DFT results

At the rev-vdW-DF2 level, CH3C(CH)O/Rh(111) shows a d(C_ads–Rh_surf), shortest of 2.07 Å, a d(O_ads–Rh_surf), shortest of 2.06 Å, a r(C–H) within the adsorbate of 1.10 Å, a max. C-C bond length (adsorbate) of 1.50 Å and a r(C–O) within the adsorbate of 1.27 Å.